Simulation summary

At the transition-state theory on rev-vdW-DF2//r²SCAN+rVV10 level, the reaction O-H* + Ru(cymene)(chd) → O-Ru(cymene)(chd·H)* (Ru(cymene)(chd) = (1,3-cyclohexadiene)(p-cymene)ruthenium) at a full inhibitor layer of bis(dimethylamino)dimethylsilane (bound by SiMe2(NMe2)2 + H* → SiC4H12N* + C2H7N; 2.1 per nm²), less one molecule per cell, on amorphous SiO2 with 4.1 OH/nm² (A = 1.45 nm², P = 10 Pa) (remark: not checked against measurements; one patch of a glass that a learned potential made; the product can fall back, so it assumes a further step that takes 1 s; the reference layer relaxed to a lower form; the slab has a lower form; with estimated vibrations) shows a log10 of the net turnover frequency in s⁻¹ at 150 °C, neglecting competing reactions of -16.8, a log10 of the net turnover frequency in s⁻¹ at 250 °C, neglecting competing reactions of -16.7 and a log10 of the net turnover frequency in s⁻¹ at 350 °C, neglecting competing reactions of -16.7.